First-principles data

O vacancy in the vicinity of the a-SiO₂/a-HfO₂ interface (model no. 2), 1.8 Å into the amorphous HfO2 from interface 1, total charge 0, reaction: among the atoms of the O vacancy + H2, a step that breaks Hf-O, Hf-O, Hf-H, Hf-H, Hf-O and Hf-O and forms Hf-H, Hf-H, Hf-O and Hf-H
functional: r²SCAN+rVV10
remark: one path at one site in one model; a more direct path may be much lower; not checked against measurements
energy of the transition state relative to the neutral site alone and H2 in the gas: -0.64 eV

O vacancy near the amorphous SiO₂/β-Ga₂O₃(2̄01) interface, 5.1 Å into the amorphous SiO2 from interface 1, total charge 0, reaction: Si-Si + H2 → Si-H + H-Si
functional: HSE06
remark: one path at one site in one model; not checked against measurements
energy of the transition state relative to the neutral site alone and H2 in the gas: 2.34 eV
energy of the final state relative to the neutral site alone and H2 in the gas: -0.28 eV

a regular Al-O bond near the interface of amorphous Al2O3 on amorphous SiO2, 0.1 Å into the amorphous Al2O3 from interface 2, total charge 0, reaction: Al-O + H2 → Al-H + H-O
functional: RPBE
remark: one path at one site in one model; the bonds that change differ from those named; more than one step, with one saddle converged; not checked against measurements
energy of the transition state relative to the neutral site alone and H2 in the gas: 2.42 eV

regular Si-O bond near the interface of nitrided SiO2 on Si0.75Ge0.25(110) strained to Si, 0.0 Å into the amorphous SiO2 from interface 1, total charge 0, reaction: among the atoms of Si-O + H2, a step that breaks H-H and forms Si-H and O-H
functional: r2SCAN
remark: one path at one site in one model; a more direct path may be much lower; not checked against measurements
energy of the transition state relative to the neutral site alone and H2 in the gas: 2.27 eV